Relaxed structures from a DFT study of interstitial Cu at the threading edge (a-type) dislocation in ZnO (P63mc)

They can include metastable forms and reference structures, such as a clean host or a free molecule. Learned potentials proposed many of the starting structures, and made any amorphous part.

The defect in the perfect supercell (CuO336Zn336), relaxed in r2SCAN:
673
Lattice="17.7938 -19.6126 0 21.0291 19.6126 0 0 0 10.4225" pbc="T T T"
Zn 14.508 -12.119 -0.001
Zn 21.115 -12.055 0.036
Zn 24.309 -12.12 0.014
Zn 16.151 -9.307 0.005
Zn 19.41 -9.308 0.014
Zn 22.67 -9.307 0.005
Zn 3.27 1.82 0.009
Zn 6.509 1.835 0.008
Zn 5.072 4.673 0.009
Zn 8.179 4.675 0.008
Zn 15.925 -14.959 0.068
Zn 17.726 -12.044 0.076
Zn 20.148 -14.824 0.44
O 17.801 -17.726 1.968
O 16.154 -14.94 2.008
O 22.652 -14.946 1.986
O 11.31 -12.136 1.969
O 14.545 -12.136 1.975
O 17.79 -12.127 2.025
O 21.032 -12.147 2
O 24.271 -12.142 1.989
O 9.698 -9.337 1.965
O 12.934 -9.337 1.972
O 16.169 -9.336 1.982
O 19.412 -9.342 1.99
O 22.652 -9.34 1.981
O 25.886 -9.339 1.973
O 8.085 -6.538 1.964
O 11.319 -6.537 1.966
O 14.554 -6.536 1.97
O 17.793 -6.539 1.974
O 21.031 -6.539 1.973
O 24.267 -6.537 1.969
O 27.502 -6.537 1.964
O 30.736 -6.538 1.961
O 6.471 -3.74 1.966
O 9.705 -3.737 1.966
O 12.94 -3.736 1.966
O 16.177 -3.737 1.966
O 19.412 -3.737 1.966
O 22.647 -3.736 1.965
O 25.882 -3.735 1.962
O 29.116 -3.737 1.96
O 32.351 -3.738 1.959
O 1.619 -0.929 1.966
O 4.856 -0.942 1.975
O 8.091 -0.937 1.97
O 11.326 -0.935 1.966
O 14.561 -0.935 1.964
O 17.796 -0.935 1.963
O 21.029 -0.934 1.962
O 24.263 -0.934 1.961
O 27.497 -0.934 1.959
O 30.731 -0.935 1.959
O 33.967 -0.937 1.959
O 37.205 -0.936 1.964
O 3.251 1.871 1.988
O 6.478 1.868 1.985
O 9.713 1.868 1.969
O 12.948 1.868 1.965
O 16.18 1.868 1.962
O 19.413 1.868 1.96
O 22.645 1.868 1.96
O 25.877 1.869 1.959
O 29.11 1.868 1.959
O 32.345 1.868 1.96
O 35.58 1.868 1.952
O 8.105 4.674 1.983
O 11.337 4.672 1.969
O 14.568 4.672 1.963
O 17.798 4.672 1.96
O 21.028 4.672 1.959
O 24.258 4.672 1.959
O 27.487 4.673 1.961
O 30.716 4.674 1.965
O 33.946 4.676 1.973
O 9.715 7.474 1.972
O 12.948 7.474 1.965
O 16.181 7.474 1.961
O 19.412 7.474 1.959
O 22.643 7.475 1.959
O 25.874 7.475 1.96
O 29.106 7.476 1.963
O 11.328 10.275 1.965
O 14.562 10.274 1.961
O 17.795 10.275 1.959
O 21.028 10.276 1.959
O 24.26 10.276 1.96
O 27.493 10.276 1.962
O 16.177 13.074 1.96
O 19.411 13.077 1.959
O 22.645 13.077 1.961
O 25.878 13.077 1.962
O 17.793 15.875 1.96
O 21.029 15.879 1.962
O 24.263 15.879 1.965
O 19.5 -14.919 2.192
Zn 14.509 -15.896 2.61
Zn 17.788 -15.869 2.595
Zn 12.919 -13.069 2.604
Zn 16.149 -13.06 2.621
Zn 22.669 -13.073 2.634
Zn 11.311 -10.268 2.597
Zn 14.544 -10.264 2.609
Zn 21.038 -10.252 2.623
Zn 24.276 -10.266 2.611
Zn 27.509 -10.269 2.599
Zn 17.783 -10.234 2.638
Zn 9.701 -7.47 2.593
Zn 12.935 -7.466 2.598
Zn 16.17 -7.458 2.604
Zn 19.413 -7.459 2.607
Zn 22.652 -7.461 2.603
Zn 25.887 -7.467 2.596
Zn 29.121 -7.469 2.592
Zn 4.851 -4.672 2.592
Zn 8.089 -4.673 2.594
Zn 11.324 -4.669 2.594
Zn 14.558 -4.664 2.595
Zn 17.794 -4.665 2.596
Zn 21.031 -4.664 2.595
Zn 24.266 -4.665 2.593
Zn 27.5 -4.668 2.59
Zn 30.733 -4.67 2.588
Zn 3.233 -1.873 2.599
Zn 6.479 -1.878 2.599
Zn 9.713 -1.872 2.595
Zn 12.946 -1.868 2.593
Zn 16.179 -1.867 2.592
Zn 19.413 -1.866 2.591
Zn 22.646 -1.866 2.59
Zn 25.88 -1.867 2.588
Zn 29.113 -1.869 2.587
Zn 32.346 -1.872 2.586
Zn 35.582 -1.873 2.588
Zn 1.622 0.929 2.596
Zn 4.874 0.911 2.612
Zn 8.106 0.926 2.602
Zn 11.336 0.931 2.594
Zn 14.567 0.933 2.591
Zn 17.798 0.934 2.589
Zn 21.029 0.934 2.588
Zn 24.26 0.934 2.587
Zn 27.492 0.933 2.587
Zn 30.724 0.931 2.586
Zn 33.957 0.927 2.586
Zn 37.194 0.931 2.575
Zn 6.508 3.729 2.621
Zn 9.732 3.731 2.602
Zn 12.957 3.734 2.594
Zn 16.185 3.735 2.59
Zn 19.413 3.736 2.588
Zn 22.643 3.736 2.587
Zn 25.871 3.735 2.588
Zn 29.098 3.734 2.59
Zn 32.322 3.731 2.595
Zn 8.108 6.543 2.611
Zn 11.337 6.54 2.597
Zn 14.567 6.539 2.591
Zn 17.798 6.539 2.588
Zn 21.028 6.539 2.587
Zn 24.258 6.539 2.587
Zn 27.488 6.539 2.589
Zn 30.718 6.541 2.593
Zn 12.947 9.342 2.592
Zn 16.18 9.341 2.588
Zn 19.412 9.34 2.587
Zn 22.644 9.341 2.587
Zn 25.875 9.341 2.589
Zn 29.108 9.342 2.591
Zn 14.56 12.141 2.588
Zn 17.794 12.142 2.587
Zn 21.028 12.141 2.588
Zn 24.261 12.142 2.589
Zn 27.495 12.142 2.591
Zn 16.173 14.94 2.587
Zn 19.411 14.942 2.588
Zn 22.645 14.941 2.59
Zn 21.029 17.742 2.593
Zn 19.403 -12.994 2.715
Zn 21.143 -15.956 2.771
O 14.53 -15.885 4.576
O 17.787 -15.876 4.584
O 12.932 -13.072 4.58
O 16.167 -13.058 4.591
O 22.659 -13.078 4.606
O 11.318 -10.271 4.575
O 14.554 -10.269 4.586
O 17.791 -10.263 4.609
O 21.034 -10.268 4.597
O 24.268 -10.272 4.588
O 27.503 -10.272 4.576
O 9.704 -7.47 4.571
O 12.939 -7.469 4.575
O 16.175 -7.467 4.581
O 19.413 -7.47 4.584
O 22.648 -7.467 4.579
O 25.883 -7.471 4.574
O 29.117 -7.471 4.569
O 4.853 -4.668 4.57
O 8.09 -4.67 4.571
O 11.325 -4.67 4.571
O 14.56 -4.668 4.572
O 17.795 -4.669 4.574
O 21.029 -4.668 4.573
O 24.264 -4.668 4.57
O 27.498 -4.67 4.567
O 30.732 -4.671 4.565
O 3.238 -1.867 4.576
O 6.477 -1.87 4.576
O 9.711 -1.869 4.572
O 12.946 -1.868 4.57
O 16.18 -1.868 4.569
O 19.413 -1.868 4.569
O 22.645 -1.868 4.567
O 25.879 -1.868 4.566
O 29.112 -1.869 4.564
O 32.345 -1.87 4.564
O 35.581 -1.871 4.565
O 1.635 0.931 4.572
O 4.86 0.93 4.589
O 8.098 0.932 4.578
O 11.332 0.932 4.571
O 14.565 0.932 4.568
O 17.797 0.933 4.567
O 21.029 0.933 4.566
O 24.26 0.934 4.565
O 27.492 0.933 4.564
O 30.725 0.932 4.564
O 33.96 0.931 4.564
O 37.19 0.927 4.551
O 6.484 3.736 4.594
O 9.721 3.733 4.578
O 12.952 3.734 4.57
O 16.182 3.735 4.567
O 19.413 3.735 4.565
O 22.643 3.736 4.564
O 25.873 3.735 4.565
O 29.103 3.735 4.566
O 32.333 3.734 4.57
O 8.098 6.539 4.587
O 11.331 6.538 4.574
O 14.564 6.538 4.568
O 17.796 6.538 4.566
O 21.028 6.539 4.565
O 24.26 6.539 4.565
O 27.492 6.539 4.566
O 30.725 6.54 4.57
O 12.944 9.34 4.569
O 16.178 9.341 4.566
O 19.412 9.341 4.565
O 22.644 9.341 4.565
O 25.878 9.342 4.566
O 29.112 9.342 4.569
O 14.558 12.141 4.566
O 17.794 12.143 4.565
O 21.028 12.143 4.565
O 24.262 12.143 4.567
O 27.497 12.143 4.568
O 16.173 14.941 4.564
O 19.411 14.944 4.565
O 22.646 14.945 4.568
O 21.03 17.748 4.57
O 21.063 -15.891 4.7
O 19.414 -13.052 4.674
Zn 17.787 -17.776 5.156
Zn 19.409 -14.951 5.207
Zn 16.141 -14.938 5.165
Zn 11.306 -12.137 5.202
Zn 14.535 -12.132 5.218
Zn 17.764 -12.12 5.244
Zn 21.064 -12.121 5.237
Zn 24.288 -12.132 5.223
Zn 9.696 -9.337 5.199
Zn 12.929 -9.333 5.205
Zn 16.161 -9.325 5.22
Zn 19.415 -9.327 5.223
Zn 22.66 -9.325 5.215
Zn 25.893 -9.333 5.206
Zn 8.085 -6.539 5.197
Zn 11.319 -6.535 5.2
Zn 14.553 -6.531 5.204
Zn 17.793 -6.531 5.206
Zn 21.032 -6.529 5.206
Zn 24.27 -6.53 5.201
Zn 27.503 -6.534 5.197
Zn 30.736 -6.537 5.194
Zn 6.472 -3.742 5.2
Zn 9.707 -3.738 5.199
Zn 12.941 -3.734 5.199
Zn 16.177 -3.733 5.199
Zn 19.412 -3.732 5.199
Zn 22.648 -3.732 5.198
Zn 25.883 -3.733 5.195
Zn 29.116 -3.736 5.193
Zn 32.349 -3.738 5.192
Zn 1.618 -0.945 5.205
Zn 4.86 -0.948 5.208
Zn 8.097 -0.94 5.203
Zn 11.33 -0.936 5.199
Zn 14.563 -0.934 5.197
Zn 17.796 -0.932 5.196
Zn 21.029 -0.932 5.195
Zn 24.263 -0.932 5.194
Zn 27.496 -0.934 5.192
Zn 30.728 -0.936 5.191
Zn 33.961 -0.94 5.191
Zn 37.197 -0.943 5.191
Zn 6.485 1.858 5.211
Zn 9.72 1.863 5.204
Zn 12.951 1.867 5.198
Zn 16.182 1.868 5.195
Zn 19.413 1.869 5.194
Zn 22.645 1.869 5.193
Zn 25.876 1.868 5.192
Zn 29.108 1.867 5.192
Zn 32.34 1.863 5.192
Zn 35.575 1.854 5.2
Zn 8.116 4.671 5.209
Zn 11.342 4.671 5.201
Zn 14.57 4.671 5.196
Zn 17.799 4.672 5.194
Zn 21.028 4.672 5.193
Zn 24.258 4.672 5.192
Zn 27.486 4.672 5.193
Zn 30.714 4.671 5.195
Zn 33.94 4.671 5.202
Zn 9.723 7.476 5.207
Zn 12.952 7.474 5.198
Zn 16.182 7.474 5.194
Zn 19.413 7.474 5.193
Zn 22.643 7.474 5.193
Zn 25.874 7.474 5.194
Zn 29.105 7.474 5.197
Zn 11.331 10.276 5.199
Zn 14.563 10.274 5.195
Zn 17.795 10.275 5.193
Zn 21.028 10.275 5.193
Zn 24.26 10.275 5.194
Zn 27.493 10.275 5.195
Zn 16.176 13.073 5.193
Zn 19.411 13.075 5.193
Zn 22.644 13.075 5.194
Zn 25.879 13.074 5.196
Zn 17.79 15.871 5.192
Zn 21.027 15.874 5.195
Zn 24.264 15.872 5.199
Zn 22.694 -14.932 5.269
Zn 3.245 1.823 5.263
O 17.787 -17.814 7.134
O 16.119 -14.928 7.14
O 19.394 -14.964 7.203
O 22.671 -14.94 7.239
O 11.308 -12.136 7.18
O 14.544 -12.136 7.197
O 17.785 -12.14 7.228
O 21.062 -12.129 7.221
O 24.281 -12.137 7.202
O 9.698 -9.337 7.176
O 12.932 -9.336 7.183
O 16.17 -9.336 7.197
O 19.411 -9.34 7.202
O 22.657 -9.332 7.193
O 25.89 -9.336 7.184
O 8.085 -6.538 7.175
O 11.319 -6.537 7.177
O 14.555 -6.535 7.181
O 17.793 -6.537 7.184
O 21.03 -6.537 7.184
O 24.27 -6.533 7.179
O 27.503 -6.536 7.175
O 30.736 -6.538 7.172
O 6.471 -3.739 7.177
O 9.706 -3.738 7.176
O 12.941 -3.736 7.176
O 16.177 -3.736 7.177
O 19.412 -3.736 7.177
O 22.647 -3.735 7.175
O 25.883 -3.734 7.173
O 29.116 -3.736 7.171
O 32.35 -3.739 7.17
O 37.197 -0.952 7.168
O 1.62 -0.941 7.183
O 4.857 -0.938 7.185
O 8.093 -0.939 7.18
O 11.327 -0.936 7.176
O 14.562 -0.935 7.174
O 17.796 -0.934 7.173
O 21.029 -0.934 7.173
O 24.263 -0.934 7.171
O 27.496 -0.934 7.17
O 30.73 -0.936 7.169
O 33.964 -0.939 7.168
O 3.24 1.861 7.235
O 6.481 1.859 7.188
O 9.715 1.865 7.181
O 12.949 1.867 7.175
O 16.181 1.868 7.173
O 19.413 1.868 7.171
O 22.645 1.868 7.17
O 25.876 1.868 7.17
O 29.109 1.868 7.17
O 32.342 1.866 7.17
O 35.581 1.862 7.177
O 8.112 4.673 7.185
O 11.341 4.672 7.177
O 14.569 4.672 7.173
O 17.798 4.672 7.171
O 21.028 4.672 7.17
O 24.257 4.672 7.17
O 27.486 4.673 7.17
O 30.712 4.674 7.172
O 33.936 4.675 7.176
O 9.719 7.475 7.185
O 12.95 7.474 7.176
O 16.181 7.474 7.172
O 19.413 7.474 7.17
O 22.643 7.474 7.17
O 25.874 7.475 7.171
O 29.105 7.476 7.174
O 11.329 10.275 7.176
O 14.562 10.274 7.172
O 17.795 10.274 7.17
O 21.028 10.275 7.17
O 24.26 10.275 7.171
O 27.493 10.276 7.173
O 16.176 13.072 7.17
O 19.411 13.074 7.171
O 22.645 13.075 7.172
O 25.879 13.075 7.173
O 17.79 15.868 7.169
O 21.028 15.873 7.173
O 24.265 15.875 7.177
Zn 17.708 -15.955 7.647
Zn 19.439 -13.052 7.733
Zn 14.517 -15.882 7.797
Zn 21.034 -15.875 7.814
Zn 12.916 -13.074 7.808
Zn 16.147 -13.079 7.817
Zn 22.682 -13.069 7.844
Zn 11.311 -10.268 7.806
Zn 14.544 -10.263 7.816
Zn 17.786 -10.254 7.827
Zn 24.279 -10.262 7.817
Zn 27.511 -10.268 7.808
Zn 21.04 -10.243 7.823
Zn 9.701 -7.469 7.804
Zn 12.935 -7.466 7.808
Zn 16.171 -7.459 7.812
Zn 19.411 -7.458 7.815
Zn 22.654 -7.456 7.811
Zn 25.888 -7.464 7.807
Zn 29.121 -7.469 7.802
Zn 4.853 -4.673 7.804
Zn 8.09 -4.672 7.803
Zn 11.324 -4.669 7.804
Zn 14.558 -4.664 7.805
Zn 17.794 -4.664 7.807
Zn 21.03 -4.663 7.806
Zn 24.267 -4.662 7.803
Zn 27.5 -4.667 7.801
Zn 30.732 -4.67 7.798
Zn 3.24 -1.877 7.808
Zn 6.479 -1.876 7.807
Zn 9.714 -1.873 7.805
Zn 12.947 -1.868 7.803
Zn 16.18 -1.866 7.803
Zn 19.413 -1.865 7.802
Zn 22.646 -1.865 7.801
Zn 25.88 -1.866 7.799
Zn 29.112 -1.869 7.798
Zn 32.344 -1.872 7.797
Zn 35.575 -1.881 7.797
Zn 1.614 0.915 7.821
Zn 4.874 0.919 7.827
Zn 8.107 0.923 7.811
Zn 11.337 0.93 7.805
Zn 14.567 0.933 7.802
Zn 17.798 0.934 7.8
Zn 21.029 0.934 7.799
Zn 24.26 0.934 7.798
Zn 27.491 0.933 7.798
Zn 30.722 0.93 7.798
Zn 33.952 0.925 7.797
Zn 37.183 0.905 7.809
Zn 6.514 3.719 7.81
Zn 9.734 3.731 7.807
Zn 12.958 3.734 7.803
Zn 16.185 3.735 7.8
Zn 19.414 3.736 7.799
Zn 22.642 3.736 7.798
Zn 25.871 3.735 7.798
Zn 29.097 3.734 7.798
Zn 32.32 3.731 7.798
Zn 8.113 6.538 7.816
Zn 11.34 6.538 7.807
Zn 14.568 6.538 7.801
Zn 17.798 6.538 7.799
Zn 21.028 6.538 7.798
Zn 24.258 6.538 7.798
Zn 27.488 6.539 7.799
Zn 30.717 6.539 7.802
Zn 12.948 9.341 7.802
Zn 16.18 9.34 7.799
Zn 19.412 9.34 7.798
Zn 22.644 9.34 7.798
Zn 25.876 9.341 7.799
Zn 29.108 9.342 7.802
Zn 14.559 12.14 7.799
Zn 17.794 12.14 7.798
Zn 21.028 12.14 7.798
Zn 24.261 12.141 7.8
Zn 27.495 12.142 7.802
Zn 16.171 14.937 7.798
Zn 19.409 14.939 7.799
Zn 22.645 14.939 7.801
Zn 21.024 17.736 7.8
O 17.41 -16.026 9.645
Cu 18.273 -14.443 9.654
O 21.225 -15.909 9.8
O 12.914 -13.069 9.789
O 16.152 -13.074 9.816
O 22.667 -13.076 9.831
O 19.444 -13.019 9.826
O 11.315 -10.267 9.785
O 14.551 -10.262 9.795
O 24.268 -10.267 9.797
O 27.504 -10.27 9.787
O 17.787 -10.241 9.808
O 21.034 -10.241 9.803
O 9.704 -7.469 9.781
O 12.939 -7.467 9.786
O 16.173 -7.456 9.79
O 19.412 -7.459 9.793
O 22.65 -7.457 9.789
O 25.883 -7.468 9.785
O 29.117 -7.471 9.78
O 4.851 -4.668 9.782
O 8.091 -4.673 9.781
O 11.327 -4.671 9.782
O 14.56 -4.664 9.783
O 17.795 -4.664 9.784
O 21.03 -4.664 9.783
O 24.264 -4.664 9.781
O 27.497 -4.67 9.778
O 30.729 -4.673 9.776
O 3.235 -1.863 9.787
O 6.482 -1.878 9.785
O 9.717 -1.876 9.783
O 12.948 -1.869 9.781
O 16.181 -1.867 9.78
O 19.413 -1.866 9.78
O 22.645 -1.866 9.778
O 25.878 -1.867 9.777
O 29.108 -1.872 9.775
O 32.339 -1.877 9.774
O 35.572 -1.884 9.775
O 4.885 0.914 9.804
O 8.117 0.916 9.788
O 11.342 0.927 9.782
O 14.569 0.932 9.779
O 17.799 0.933 9.778
O 21.029 0.934 9.777
O 24.259 0.933 9.776
O 27.488 0.931 9.775
O 30.715 0.926 9.775
O 33.938 0.915 9.773
O 37.173 0.895 9.784
O 1.62 0.955 9.804
O 6.59 3.7 9.788
O 9.758 3.725 9.784
O 12.966 3.732 9.78
O 16.187 3.734 9.777
O 19.414 3.736 9.776
O 22.641 3.736 9.775
O 25.866 3.734 9.775
O 29.084 3.732 9.775
O 32.284 3.724 9.775
O 35.438 3.71 9.772
O 8.105 6.537 9.797
O 11.336 6.538 9.785
O 14.567 6.539 9.779
O 17.797 6.539 9.777
O 21.028 6.539 9.776
O 24.258 6.539 9.776
O 27.487 6.54 9.777
O 30.716 6.541 9.781
O 12.944 9.341 9.78
O 16.179 9.341 9.777
O 19.412 9.341 9.776
O 22.644 9.342 9.776
O 25.876 9.342 9.777
O 29.109 9.344 9.78
O 14.557 12.139 9.777
O 17.794 12.142 9.776
O 21.029 12.143 9.776
O 24.262 12.143 9.778
O 27.496 12.144 9.78
O 16.169 14.936 9.776
O 19.411 14.943 9.777
O 22.647 14.945 9.779
O 21.031 17.745 9.78
Zn 17.762 -17.789 10.417
Zn 11.291 -12.129 10.414
Zn 9.693 -9.334 10.41
Zn 12.924 -9.328 10.417
Zn 25.896 -9.329 10.418
Zn 8.084 -6.54 10.409
Zn 11.318 -6.535 10.411
Zn 14.55 -6.525 10.415
Zn 17.791 -6.523 10.419
Zn 21.032 -6.522 10.418
Zn 24.273 -6.524 10.414
Zn 27.504 -6.534 10.409
Zn 30.736 -6.539 10.406
Zn 6.474 -3.747 10.411
Zn 9.709 -3.742 10.411
Zn 12.941 -3.733 10.41
Zn 16.177 -3.73 10.411
Zn 19.413 -3.728 10.411
Zn 22.648 -3.729 10.409
Zn 25.884 -3.731 10.407
Zn 29.115 -3.737 10.405
Zn 32.347 -3.743 10.404
Zn 4.866 -0.961 10.42
Zn 8.102 -0.951 10.415
Zn 33.955 -0.951 10.404
Zn 37.189 -0.969 10.409
Zn 1.615 -0.939 10.411
Zn 11.333 -0.939 10.41
Zn 14.565 -0.934 10.408
Zn 17.797 -0.931 10.407
Zn 21.03 -0.931 10.406
Zn 24.262 -0.932 10.405
Zn 27.494 -0.934 10.404
Zn 30.724 -0.94 10.403
Zn 35.555 1.839 10.394
Zn 9.73 1.859 10.414
Zn 12.956 1.866 10.409
Zn 16.184 1.869 10.407
Zn 19.414 1.87 10.405
Zn 22.644 1.87 10.404
Zn 25.873 1.868 10.404
Zn 29.102 1.865 10.404
Zn 32.328 1.858 10.404
Zn 11.365 4.673 10.415
Zn 14.578 4.673 10.408
Zn 17.801 4.672 10.405
Zn 21.028 4.673 10.404
Zn 24.253 4.673 10.404
Zn 27.475 4.673 10.406
Zn 30.683 4.675 10.41
Zn 33.858 4.68 10.42
Zn 9.731 7.48 10.417
Zn 12.956 7.476 10.41
Zn 16.184 7.474 10.406
Zn 19.413 7.474 10.404
Zn 22.642 7.475 10.404
Zn 25.871 7.476 10.405
Zn 29.097 7.478 10.408
Zn 11.332 10.277 10.41
Zn 14.563 10.274 10.406
Zn 17.796 10.274 10.404
Zn 21.028 10.275 10.404
Zn 24.259 10.275 10.405
Zn 27.491 10.276 10.407
Zn 16.175 13.069 10.405
Zn 19.411 13.073 10.404
Zn 22.645 13.074 10.406
Zn 25.878 13.075 10.407
Zn 17.787 15.861 10.405
Zn 21.028 15.872 10.406
Zn 24.262 15.874 10.41
